FrLuSe2 (11-20) (space group R-3m) (d_slab = 10.3 Å) was studied in PBEsol, where its valence band maximum below the vacuum level equals 3.95 eV.
Al2TeSe4 (100) (space group I4/m) (d_slab = 11.2 Å) was studied in HSEsol, where its valence band maximum below the vacuum level equals 6.43 eV.